Simulation summary

At the r²SCAN level, the (10-11) face of MgPt$_3$Al$_4$ (space group R-3m, #166) shows a work function of 3.85 eV. According to r2SCAN+rVV10, the (112) face of TiV$_5$C$_3$ (space group C2/m, #12) has a work function of 3.58 eV. According to r²SCAN, the (211) face of NbV$_2$Si (space group P4$_2$/mmc, #131) has a work function of 3.94 eV. According to r²SCAN, the (110) face of TaIrSn (space group F-43m, #216) has a work function of 4.52 eV. At the r²SCAN level, the (041) face of Ba$_5$NiCu$_4$ (space group Cmcm, #63) (no spin) shows a work function of 2.40 eV. At the r²SCAN level, the (011) surface of Y2Ni2Sn (space group Immm) (no spin) shows a work function of 2.96 eV. According to r2SCAN+rVV10, the (112) face of Ni$_2$GeSe (space group Pmma, #51) has a work function of 4.78 eV. According to r²SCAN, the (0001) face of MnTi$_6$C$_3$O$_6$ (space group P-31m, #162) has a work function of 3.40 eV. At the r²SCAN level, the (20-25) face of Hf$_2$W$_3$Al (space group R-3m, #166) shows a work function of 3.94 eV. At the r²SCAN level, the (100) face of Zr$_2$Ni$_2$Sn (space group P4/mbm, #127) (no spin) shows a work function of 3.68 eV. At the r²SCAN level, the (100) face of FePd$_3$ (space group P4/mmm, #123) shows a work function of 4.49 eV. At the r²SCAN level, the (11-20) face of Sr$_3$Pt$_2$ (space group R-3, #148) shows a work function of 2.53 eV. According to r²SCAN, the (211) face of HfTi$_2$Au$_6$ (space group Immm, #71) has a work function of 4.31 eV. According to vdW-DF-cx, the (0001) surface of LuTe2 (space group P-3m1) has a work function of 5.77 eV. At the r²SCAN level, the (103) face of La$_3$GeSe$_2$ (space group Immm, #71) shows a work function of 2.74 eV. At the r2SCAN+rVV10 level, the (190) face of Zn$_3$SbTe$_2$ (space group Cmc2$_1$, #36) shows a work function of 5.16 eV. According to r²SCAN, the (130) face of CrTi$_2$N$_3$ (space group Immm, #71) has a work function of 3.24 eV. According to r²SCAN, the (0001) face of Ni$_2$ZnSn$_2$ (space group P-3m1, #164) (no spin) has a work function of 4.75 eV. According to r²SCAN, the (001) surface of YThSi2 (space group P21/m) has a work function of 3.22 eV. At the r²SCAN level, the (0001) face of Ti$_4$Au$_2$C$_2$N (space group P-3m1, #164) shows a work function of 3.88 eV. At the r2SCAN+rVV10 level, the (021) face of Cu$_3$Al (space group Pmmn, #59) shows a work function of 4.77 eV. At the r²SCAN level, the (211) face of Co$_4$GaAl$_3$ (space group Im-3m, #229) shows a work function of 4.54 eV. At the LDA level, the (112) face of TiPt$_5$Si (space group P4/mmm, #123) shows a work function of 5.64 eV. According to rev-vdW-DF2, the (0001) surface of SnTe2 (space group P-3m1) has a work function of 5.19 eV.